Computed values

heavily Sn-doped 4H-SiC (P6_3mc) with 6.25% substitution on the C sublattice (3.0×10²¹ cm⁻³), neutral dopant in a periodic supercell, hexagonal site with 4 Si neighbors, undoped r2SCAN lattice parameters, 3m site symmetry, without SOC by HSE06 on r²SCAN geometries (remark: not checked against measurements; another form is close in energy, and other methods may prefer it; the doped cell is a semimetal) -> theoretical mean energy of the second-lowest impurity band in the gap (above the valence band edge) 1.16 eV, theoretical bottom of the second-lowest impurity band in the gap (above the valence band edge) 0.73 eV, theoretical top of the second-lowest impurity band in the gap (above the valence band edge) 1.65 eV, filling of the second-lowest impurity band in the gap 100 %, share on Sn of the second-lowest impurity band in the gap 36 %, share on Sn's neighbors of the second-lowest impurity band in the gap 21 %
4H-SiC (P63mc) with Sn on 2.78% of the C sites (1.3×10²¹ cm⁻³), periodic array of neutral dopants, site beside 4 Si (hexagonal), at the undoped r2SCAN lattice, site symmetry 3m, no spin-orbit coupling by LAK on r²SCAN geometries (remark: not checked against measurements; another form is close in energy, and other methods may prefer it; the valence band edge is ill-defined) -> theoretical mean energy of the second-lowest impurity band in the gap (above the valence band edge) 0.76 eV, theoretical bottom of the second-lowest impurity band in the gap (above the valence band edge) 0.56 eV, theoretical top of the second-lowest impurity band in the gap (above the valence band edge) 1.42 eV, filling of the second-lowest impurity band in the gap 100 %, share on Sn of the second-lowest impurity band in the gap 34 %, share on Sn's neighbors of the second-lowest impurity band in the gap 21 %
heavily Te-doped 4H-SiC (P6_3mc) with 6.25% substitution on the C sublattice (3.0×10²¹ cm⁻³), neutral dopant in a periodic supercell, hexagonal site with 4 Si neighbors, undoped r2SCAN lattice parameters, 3m site symmetry, without SOC by LAK on r²SCAN geometries (remark: not checked against measurements; another form is close in energy, and other methods may prefer it; the valence band edge is ill-defined) -> theoretical mean energy of the second-lowest impurity band in the gap (above the valence band edge) 1.26 eV, theoretical bottom of the second-lowest impurity band in the gap (above the valence band edge) 0.91 eV, theoretical top of the second-lowest impurity band in the gap (above the valence band edge) 1.72 eV, filling of the second-lowest impurity band in the gap 100 %, share on Te of the second-lowest impurity band in the gap 20 %, share on Te's neighbors of the second-lowest impurity band in the gap 29 %
rhombohedral InGaZnO4 (R3m) with Se substituting for 6.25% of the O (3.1×10²¹ dopants per cm³), crystal with Ga and Zn in separate layers, periodic array of neutral dopants, site beside 1 Ga and 3 Zn, at the undoped r2SCAN lattice, site symmetry 3m, no spin-orbit coupling by LAK on r²SCAN geometries (remark: not checked against measurements; another form is close in energy, and other methods may prefer it; the valence band edge is ill-defined) -> theoretical mean energy of the second-lowest impurity band in the gap (above the valence band edge) 0.44 eV, theoretical bottom of the second-lowest impurity band in the gap (above the valence band edge) 0.19 eV, theoretical top of the second-lowest impurity band in the gap (above the valence band edge) 0.65 eV, filling of the second-lowest impurity band in the gap 100 %, share on Se of the second-lowest impurity band in the gap 33 %, share on Se's neighbors of the second-lowest impurity band in the gap 27 %
heavily Te-doped 4H-SiC (P6_3mc) with 2.78% substitution on the C sublattice (1.3×10²¹ cm⁻³), periodic array of neutral dopants, site beside 4 Si (hexagonal), at the undoped r2SCAN lattice, site symmetry m, no spin-orbit coupling by r²SCAN (remark: not checked against measurements; another form is close in energy, and other methods may prefer it; the valence band edge is ill-defined) -> theoretical mean energy of the second-lowest impurity band in the gap (above the valence band edge) 1.94 eV, theoretical bottom of the second-lowest impurity band in the gap (above the valence band edge) 1.67 eV, theoretical top of the second-lowest impurity band in the gap (above the valence band edge) 2.19 eV, filling of the second-lowest impurity band in the gap 100 %, share on Te of the second-lowest impurity band in the gap 6 %, share on Te's neighbors of the second-lowest impurity band in the gap 23 %
3C-SiC:Ge (F-43m, 1.56% of C sites, [Ge] = 7.6×10²⁰ cm⁻³), periodically doped with neutral impurities, r2SCAN cell parameters from before doping, excluding SOC by LAK on r²SCAN geometries (remark: not checked against measurements; the valence band edge is ill-defined) -> theoretical mean energy of the second-lowest impurity band in the gap (above the valence band edge) 0.38 eV, theoretical bottom of the second-lowest impurity band in the gap (above the valence band edge) 0.21 eV, theoretical top of the second-lowest impurity band in the gap (above the valence band edge) 0.51 eV, filling of the second-lowest impurity band in the gap 100 %, share on Ge of the second-lowest impurity band in the gap 24 %, share on Ge's neighbors of the second-lowest impurity band in the gap 17 %
3C-SiC (F-43m) with Sn on 1.56% of the C sites (7.6×10²⁰ cm⁻³), periodic array of neutral dopants, at the undoped r2SCAN lattice, no spin-orbit coupling by r²SCAN (remark: not checked against measurements) -> theoretical mean energy of the second-lowest impurity band in the gap (above the valence band edge) 0.99 eV, theoretical bottom of the second-lowest impurity band in the gap (above the valence band edge) 0.83 eV, theoretical top of the second-lowest impurity band in the gap (above the valence band edge) 1.16 eV, filling of the second-lowest impurity band in the gap 100 %, share on Sn of the second-lowest impurity band in the gap 32 %, share on Sn's neighbors of the second-lowest impurity band in the gap 19 %
β-Ga2O3:S (C2/m) with [S] = 3.2×10²¹ cm⁻³ (5.56% of the O sites), periodic array of neutral dopants, site beside 3 Ga (1 of them tetrahedral), at the undoped r2SCAN lattice, no spin-orbit coupling by LAK on r²SCAN geometries (remark: not checked against measurements; the valence band edge is ill-defined) -> theoretical mean energy of the second-lowest impurity band in the gap (above the valence band edge) 0.55 eV, theoretical bottom of the second-lowest impurity band in the gap (above the valence band edge) 0.42 eV, theoretical top of the second-lowest impurity band in the gap (above the valence band edge) 0.68 eV, filling of the second-lowest impurity band in the gap 100 %, share on S of the second-lowest impurity band in the gap 35 %, share on S's neighbors of the second-lowest impurity band in the gap 7 %